First-principles data

one additional F atom incorporated in an amorphous TiN matrix, zero-point energy omitted, average of the model structures by r2SCAN (remark: not checked against measurements; a cell of the glass isn't fully settled; for H in metallic glasses such barriers are mostly above the measured ones; a learned potential made the glass) -> permeation activation energy (per atom, referenced to gas-phase F2) -1.68 eV
h-boron nitride (No. 194), Si_B by HSE06 (remark: a charge may not be stable; the host's gap may be too narrow; this method missed its lab check) -> (+/0) level relative to the valence band maximum 3.67 eV, (+/0) level's depth below the conduction band minimum 1.85 eV, (0/-) level relative to the valence band maximum 3.68 eV, (0/-) level's depth below the conduction band minimum 1.83 eV; vs observed: BN (h-BN, P63/mmc): defect level below the conduction band = 1.2 eV (film, for Si, donor, approximate, measured above 700 K, temperature-dependent resistivity); BN (hexagonal, P63/mmc): defect level below the conduction band = 1.2 eV (film, for Si, donor, measured above 700 K, temperature-dependent resistivity)
one Re atom on free-standing pristine monolayer 1T-PtS2, where it lands by r2SCAN+rVV10 -> atoms-in-molecules (AIM) charge on Re 1.32 e, Re magnetic moment (Hirshfeld) 1.57 Bohr magnetons, net spin moment 3 Bohr magnetons, nearest-neighbour Re–S distance 2.25 angstrom, nearest-neighbour Re–Pt distance 2.46 angstrom
the gas-phase dissociation MoCl(CO) → Mo(CO) + Cl by r2SCAN-D4//ωB97X-D3(BJ) (remark: not checked against measurements) -> bond dissociation energy at 0 K 4.80 eV
polar orthorhombic (Pca21) ZrO2 with Ge on 6.25% of the cation sites, (111) film at +1% biaxial strain, one quasi-random Zr30Ge2O64 cell, uniform polarization reversal through the tetragonal structure by HSE06 on r2SCAN+rVV10 geometries (remark: not checked against measurements) -> polarization reversal barrier 17.5 meV per formula unit
elementary step SiH2I2* + * → SiHI2* + H* on CoSi2(111) with Si termination by rev-vdW-DF2 (remark: this method missed its lab check; the saddle is mainly another motion than the bond's breaking) -> barrier height from the adsorbed reactant to the transition state 0.33 eV, apparent activation energy relative to the gas-phase reactant -0.20 eV
surface reaction Mo(C6H6)2_ads → Mo(C6H6)_ads + C6H6_ads on Mo3Si(110), Si termination by harmonic transition-state theory on optB88-vdW//rev-vdW-DF2 (remark: the same calculation in rev-vdW-DF2 missed its lab check on barriers; the path may rise further; only an estimate, as no saddle converged) -> log10(k_f/s⁻¹) at 200 °C -9.4, log10(k_f/s⁻¹) at 300 °C -5.3, log10(k_f/s⁻¹) at 400 °C -2.5, log10 of the reverse reaction rate per site in s⁻¹ at unit coverages and 300 °C -25.6, log10 γ at 300 °C, γ = reaction probability per gas-surface collision -12.6
low quartz (silica), Sn_Si–Cu_i complex, charge +1, atom: Cu with 2 O at 1.89 to 1.92 Å, part of the defect by r2SCAN ΔSCF (remark: such values missed their lab check, which had only other elements) -> Cu 2p XPS chemical shift vs. interstitial Cu (q = +1) -0.12 eV, initial-state component of the Cu 2p XPS chemical shift, referenced to the copper interstitial in the +1 charge state 0.03 eV, final-state relaxation contribution to the Cu 2p BE shift (reference: Cu interstitial at charge +1) -0.15 eV